DFT results

polar orthorhombic (Pca21) HfO2 with Al on 6.25% of the cation sites and Ta on 6.25% of the cation sites, stress-free, one quasi-random Hf28Al2Ta2O64 cell, single domain, axis 1 the long one and 3 along the polarization as counted from fluorite by r²SCAN+rVV10 (remark: not checked against measurements) => elastic constant C11 350 GPa, elastic constant C22 405 GPa, elastic constant C33 406 GPa, elastic constant C23 132 GPa, elastic constant C13 98 GPa, elastic constant C12 131 GPa
hexagonal wurtzite AlN containing boron on 16.7% of cation sites, arranged as whole columns along [0001], stress-free, Al40B8N48 cell, single domain by LDA (remark: not checked against measurements) => elastic constant C11 435 GPa, elastic constant C12 157 GPa, elastic constant C13 127 GPa, elastic constant C33 380 GPa, elastic constant C44 134 GPa